Computed values

When Zr2NbRuN4 (Pmm2) is calculated with LDA (remark: doubtful: it includes the strain energy of another functional's geometry), the E_form is -1.53 eV/atom.

We ran r2SCAN on MgZn2S3 (Immm) and found that its E_form is -1.01 eV/atom.

When HfPdCuSi2 (I-4m2) is calculated with TM, the E_form is -0.68 eV/atom.

We ran LDA on In2BiSb3Te2 (P1) (remark: doubtful: it includes the strain energy of another functional's geometry) and found that its E_form is -0.11 eV/atom.

When ScHf3C2S2 (P3m1) is calculated with BEEF-vdW, the E_form is -1.38 eV/atom.

We ran vdW-DF on RbKH2 (R3m) and found that its E_form is -0.39 eV/atom.

We ran HSE06 on BaSrMgMoO6 (F-43m) and found that its E_form is -2.66 eV/atom.

We ran SCAN on LaAlSn (P-6m2) and found that its E_form is -0.68 eV/atom.